Computed values

DFT-PBEsol predicts that TaFeO₂Se₂ in P2/m (uniaxial strain ε = +1.5% along [001]) has a net magnetization of 0.00 μB per atom.

DFT-PBEsol gives PtS in P4₂/mmc (ε_biax = +2% in the (001) plane, all other strains zero) a lowest zone-center optical phonon frequency (negative if imaginary) of 104.9 cm-1.

MACE-MPA-0 (machine-learned potential) predicts that SnGe₂Se₃ in P3̄m1 (biaxial ε_∥ = -0.5%, (0001) plane) has a strain energy of 0.239 meV/atom and a mean biaxial stress (tension positive) of -0.319 GPa.

DFT-PBEsol predicts that a freestanding sheet of TaAsBr has a density of states within about 0.2 eV of the Fermi energy of 1.030 states/eV per atom.